Simulation summary

Q: What does r2SCAN meta-GGA give for an O atom (bonded to 1 In, 1 Ga and 1 Zn at 1.81 to 2.08 Å) in amorphous form of InGaZnO4 (undefected host, quenched structure no. 6) (remark: such values missed their lab check; a learned potential made the glass)?
A: The ¹⁷O quadrupole coupling constant (C_Q) is -3.15 MHz and the electric field gradient asymmetry parameter is 0.82.